DFT results

compound; symmetry; case; functional; result
Sc3Se3S; Amm2, No. 38; -; r2SCAN+rVV10; "density 4.43 g/cm³; energy above competing phases 5 meV/atom; cohesive energy 5.45 eV/atom; states at Fermi level 0.29 per eV per atom"
GaGe14Sb; F-43m; (100) surface; r²SCAN; surface energy 0.96 J/m²
Sc2GaTiO5; Cm; -; r2SCAN+U; energy of formation -3.25 eV per atom
Li2AgO2; Immm; -; r²SCAN; volume 11.1 Å³ per atom